Q: What does EAM (force field) give for NiPtAgCuAl4 (Pmm2)?
A: The energy of mixing from Pt2AgCuAl4 and Ni2AgCuAl4 in the Pmm2 structure is -2.622 meV/atom.